crystal, symmetry, case, theory, result
BaCd2, Imma, "La_Ba, 1 in every 8 substituted", hybrid DFT (HSE06), substitution energy E_sub 0.05 eV
LaFeSn3, I4mm, -, DFT (LDA), calculated band-gap energy 0.00 eV